compound	case	theory	remark	result
SiH4* + Cl* ⟶ SiH3* + HCl* over the Si-terminated tetragonal-phase MoSi2(112) slab precovered with 4.8 Cl atoms per nm²	1.24 nm² cell	optB88-vdW//rev-vdW-DF2	not checked against measurements; the surface itself rearranges; the layer rearranges into a higher form than its reference, and a lower one may exist	reaction energy (each species adsorbed separately) 0.64 eV
α-quartz SiO2(0001) at a coverage of 9.7 F nm⁻²	etch step (*O)SiF3 + *Si-F → *O-*Si + SiF4(g) (SiF4 leaving, with a neighbour's F; once the site has reacted with 1 HF), 1.44 nm² cell	HSE06-D3(BJ)//r²SCAN+rVV10 with a ωB97M-V cluster correction	not checked against measurements	reaction energy (to the adsorbed products, before desorption) 2.30 eV
decomposition of the HI adsorbate to H and I adatoms on mixed Si/Ti-terminated Ti5Si3(0001)	-	r²SCAN+rVV10//rev-vdW-DF2	not checked against measurements; run without spin, with rev-vdW-DF2's change with spin added; the program warned about an electronic state	reaction energy (each species adsorbed separately) -3.68 eV
Al2O3(1-102) (α phase) with a hydroxylated surface of 4.1 terminal and 4.1 bridging OH per square nanometre	etch step *Al + *OH + HCl(g) → *Al-Cl + H2O(g) (HCl turning OH into H2O), 1.22 nm² cell	rev-vdW-DF2//r²SCAN+rVV10	not checked against measurements	reaction energy (from the separated reactants to the separated products) 0.01 eV; reaction energy (from the separated reactants to the separated products, at the best site found) -0.31 eV; reaction energy (from the separated reactants to the adsorbed products, before desorption) -1.47 eV
the reaction CH2C(O)CHC(CH2)O* → CH2C(O)CHC(CH)O* + H* on Ir(100)	-	RPBE//rev-vdW-DF2	not checked against measurements	reaction energy (each species adsorbed separately) -0.08 eV
Cl loss from WO2Cl* to give WO2* and Cl* on the Si-terminated (112) facet of tetragonal-phase WSi2 already carrying 12.9 O adatoms per nm²	1.24 nm² cell	rev-vdW-DF2	this method puts whole depositions too far uphill; the surface itself rearranges; the layer rearranges into a higher form than its reference, and a lower one may exist; may include a further rebuilding of the surface	reaction energy (each species adsorbed separately) 0.12 eV
the reaction Ru(CH3NC(CH3)NCH2)(Me-amd)(CO)2* → Ru(Me-amd)(CO)2* + CH3NC(CH3)NCH2* on Al/Ru-terminated RuAl(110)	Me-amd: N,N'-dimethylacetamidinate	rev-vdW-DF2	this method puts whole depositions too far uphill	reaction energy (each species adsorbed separately) -0.36 eV
loss of cyclo[CH2CHCHCHCHCH] from adsorbed Ru(cyclo[CH2CHCHCHCHCH]), leaving adsorbed Ru and adsorbed cyclo[CH2CHCHCHCHCH], on ruthenium(10-15) covered beforehand with 11.8 O per nm²	1.35 nm² cell	r²SCAN+rVV10//rev-vdW-DF2	this method puts whole depositions too far uphill; the layer rearranges into a higher form than its reference, and a lower one may exist; an adsorbed state may be short-lived; the search may have missed a lower arrangement of the layer	reaction energy (each species adsorbed separately) 0.38 eV
the reaction CH2CHCH* → C2H2* + CH2* on Co/Si-terminated CoSi2(110)	-	RPBE//rev-vdW-DF2	not checked against measurements	reaction energy (each species adsorbed separately) 0.04 eV
Br-terminated Si(111) with one Br per top-layer Si atom	etch step (*Si)3SiBr + F(g) → Si-F-Si, with the radical bridging the two atoms whose bond has parted (F• breaking the Si-Si back bond), 1.15 nm² cell	HSE06-D3(BJ)//r²SCAN+rVV10	not checked against measurements; its electronic state is in doubt	reaction energy (from the separated reactants to the product) -2.02 eV
the reaction SiH4* → SiH3* + H* on Co/Si-terminated CoSi(100) precovered with 2.6 acac per nm²	1.56 nm² cell, acac: acetylacetonate	r²SCAN+rVV10//rev-vdW-DF2	not checked against measurements; the slab's lower magnetic state isn't used	reaction energy (each species adsorbed separately) 0.16 eV
Al(CH3)BrCl* → Al(CH3)Cl* + Br* on the Al-terminated D0₂₃ ZrAl3(110) surface	-	r²SCAN+rVV10//rev-vdW-DF2	this method puts whole depositions too far uphill	reaction energy (each species adsorbed separately) -0.05 eV
reaction SiH2I2* → SiH2I* + I* on Si-terminated PtSi(011) (axes b < a < c) precovered with 3.8 CH3 per nm²	1.58 nm² cell	optB88-vdW//rev-vdW-DF2	not checked against measurements	reaction energy (each species adsorbed separately) -1.52 eV
reaction Rh(CH3C(O)CHC(CH2)O)(acac)2* → Rh(acac)2* + CH3C(O)CHC(CH2)O* on Rh(111) precovered with 23.5 B per nm²	1.57 nm² cell, acac: acetylacetonate	RPBE//rev-vdW-DF2	this method puts whole depositions too far uphill; the surface itself rearranges; the layer rearranges into a lower form than its reference; the layer rearranges into a higher form than its reference, and a lower one may exist; the layer has a lower arrangement that the search missed; the search may have missed a lower arrangement of the layer	reaction energy (each species adsorbed separately) -2.43 eV
the reaction NH2* + O* → NH* + OH* on Si-terminated Mo5Si3(110)	-	optB88-vdW//rev-vdW-DF2	not checked against measurements	reaction energy (each species adsorbed separately) 0.54 eV
the reaction Al(CH3)3* → Al(CH3)2* + CH3* on Al-terminated θ-CuAl2(001) precovered with 2.2 Me-amd per nm²	1.83 nm² cell, Me-amd: N,N'-dimethylacetamidinate	optB88-vdW//rev-vdW-DF2	this method puts whole depositions too far uphill; the layer has a lower arrangement that the search missed	reaction energy (each species adsorbed separately) -0.31 eV
Ga2O3 in the amorphous state	reaction Ga-O + HF → Ga-F + H-O of one molecule with one Ga-O bond, at one 1.84 Å bond picked for a low transition state, with the attacked Ga bonded to 4 O, and the leaving O to 3 Ga at angles of 94° and 118° to the bond	r²SCAN+rVV10	this method missed its lab check on reaction energies; a learned potential made the glass; other bonds change too; the search is unsure in glasses with a metal; the attacked bond doesn't fully break	reaction energy (from the free gas and the empty glass, negative if favourable) -1.00 eV
adsorbate-free Al(111)	reaction Pt(MeCp)Me3 → Pt(MeCp)Me2* + Me* (dissociative adsorption), 1.10 nm² cell	RPBE//r²SCAN+rVV10	not checked against measurements; other bonds change too	reaction energy (from the separated reactants to the product) -1.15 eV
clean NiO(100) surface	ligand transfer O* + CCl4 → O-CCl3* + Cl*, which hands Cl to a top Ni atom (originally bonded to 5 O), 1.38 nm² cell	r²SCAN+rVV10	not checked against measurements; other bonds change too	reaction energy (from the separated reactants to the product) -1.83 eV
reaction Si2H6* → 2 SiH3* on Ni/Si-terminated NiSi(111) precovered with 6.9 Cl per nm²	1.16 nm² cell	r²SCAN+rVV10//rev-vdW-DF2	not checked against measurements	reaction energy (each species adsorbed separately) -0.81 eV
reaction Al(N(CH3)2)2(dmap)* → Al(N(CH3)2)(dmap)* + N(CH3)2* on Al-terminated NiAl(100)	dmap: 1-dimethylamino-2-propoxide	optB88-vdW//rev-vdW-DF2	this method puts whole depositions too far uphill	reaction energy (each species adsorbed separately) -0.40 eV
H abstraction from Co(acac)3* by the Co(0001) surface to form Co(CH3C(O)CHC(CH2)O)(acac)2* and H*	acac: acetylacetonate	r²SCAN+rVV10//rev-vdW-DF2	this method puts whole depositions too far uphill; its magnetic state may differ from rev-vdW-DF2's	reaction energy (each species adsorbed separately) -0.44 eV
Si28B6P4O75 glass (a borophosphosilicate with Si, B and P in the atomic proportions 14:3:2)	reaction Si-O + H2S → Si-SH + H-O of one molecule with one Si-O bond, mean over 3 typical bonds	r²SCAN on r²SCAN+rVV10 geometries	the same calculation in r2SCAN+rVV10 missed its lab check on reaction energies; the glass is a bond-switching model	reaction energy (from the free gas and the empty glass, negative if favourable) 1.73 eV
bond-breaking step HCOOH* → HCOO* + H* on bromine-precovered molybdenum (321), 6.3 Br nm⁻²	1.11 nm² cell	optB88-vdW//rev-vdW-DF2	not checked against measurements	reaction energy (each species adsorbed separately) -1.14 eV
reaction MoH(NH3)Cp2* → Mo(NH3)Cp2* + H* on Mo/N-terminated β-Mo2N(001)	-	optB88-vdW//rev-vdW-DF2	this method puts whole depositions too far uphill; an adsorbate's ring lies on the surface, and has nearly left its metal	reaction energy (each species adsorbed separately) 0.02 eV
hydroxylated monoclinic-phase HfO2 (-111), OH site density 2.3 per nm² terminal plus 2.3 per nm² bridging	reaction O-H* + O-Ti(OiPr)3* → (O)2Ti(OiPr)2* + iPrOH (later ligand exchange; following O-H* + Ti(OiPr)4 → O-Ti(OiPr)3* + iPrOH; the grafted Ti is bonded to two O of the surface), 1.31 nm² cell	RPBE//r²SCAN+rVV10	not checked against measurements	reaction energy (to the separated products) 1.75 eV; reaction energy (to the separated products, at the best site found) 1.19 eV; reaction energy (to the adsorbed products, before desorption) 1.77 eV; desorption energy of the gaseous product -0.02 eV
Ta2O5 in the amorphous state	reaction Ta-O + HBr → Ta-Br + H-O of one molecule with one Ta-O bond, at one 1.9 Å bond picked for a low transition state and for a low product, with the attacked Ta bonded to 5 O, and the leaving O to 2 Ta at an angle of 147° to the bond	rev-vdW-DF2 on r²SCAN+rVV10 geometries	the same calculation in r2SCAN+rVV10 missed its lab check on reaction energies; a learned potential made the glass; other bonds change too; the search is unsure in glasses with a metal; the attacked bond doesn't fully break	reaction energy (from the free gas and the empty glass, negative if favourable) -0.19 eV
reaction HfCp2* + H* → Hf(Cp)* + CpH* on Hf/N-terminated HfN(100)	-	optB88-vdW//rev-vdW-DF2	this method puts whole depositions too far uphill	reaction energy (each species adsorbed separately) 0.79 eV
reaction Hhfac* → hfac* + H* on Al/Cu-terminated η2-CuAl(001) (axes b < c < a)	Hhfac: hexafluoroacetylacetone (enol), hfac: hexafluoroacetylacetonate	optB88-vdW//rev-vdW-DF2	not checked against measurements	reaction energy (each species adsorbed separately) -0.48 eV
AlN(0001) with co-adsorbed H on surrounding sites	reaction In(CH3)3(g) + NH2* → NH(In(CH3)2)* + CH4(g) (exchange with a surface group; the two bonds swap partners) at a surface Al atom, H on three top atoms in four, a neighbouring Al bears H, 1.00 nm² cell	RPBE//r²SCAN+rVV10	not checked against measurements; other bonds change too; the surface rearranged as it relaxed	reaction energy (from the separated reactants to the separated products) -1.29 eV; reaction energy (from the separated reactants to the adsorbed products, before desorption) -1.19 eV; desorption energy of the gaseous product -0.10 eV
amorphous LaAlO3	reaction Al-O + NH3 → Al-NH2 + H-O of one molecule with one Al-O bond, at one 1.78 Å bond picked for a low transition state, with the attacked Al bonded to 4 O, and the leaving O to 2 Al and 2 La at angles of 99°, 109° and 136° to the bond	PBE0-D3(BJ) on r²SCAN+rVV10 geometries	the same calculation in r2SCAN+rVV10 missed its lab check on reaction energies; a learned potential made the glass; other bonds change too; the search is unsure in glasses with a metal; includes a lasting rearrangement of the glass	reaction energy (from the free gas and the empty glass, negative if favourable) 0.16 eV
GeS2 in the amorphous state	reaction Ge-S + NH3 → Ge-NH2 + H-S of one molecule with one Ge-S bond, at one 2.42 Å bond picked for a low product, with the attacked Ge bonded to 2 S, and the leaving S to 2 Ge at an angle of 89° to the bond	rev-vdW-DF2 on r²SCAN+rVV10 geometries	the same calculation in r2SCAN+rVV10 missed its lab check on reaction energies; a learned potential made the glass; other bonds change too; includes a lasting rearrangement of the glass; the search may have missed a lower form	reaction energy (from the free gas and the empty glass, negative if favourable) 0.04 eV